Computed values

According to HSE06 hybrid DFT, La3AgGeSe7 (P63) has a calculated least direct gap of 2.35 eV, a density of 6.07 g/cm³ and an energy above competing phases of -39 meV/atom.
According to r2SCAN meta-GGA, SrCa7Zr12O32 (Cm) has a formation energy of -3.57 eV per atom.
According to r2SCAN meta-GGA, a (112)-oriented Pd5Al3 surface (I4/mmm) has a surface energy of 1.62 J/m².
At the r2SCAN+rVV10 level, RbSmGeSe4 (P212121) shows a formation energy of -1.34 eV per atom.